DFT-r2SCAN gives 2H-NbSe2 (space group P63/mmc) a strongest hopping in the frontier d bands of 0.863 eV, a spread of the frontier d orbitals' levels of 2.26 eV, a width W of the frontier d bands of 5.55 eV and a dimensions in which the strong hoppings join the ions of 2.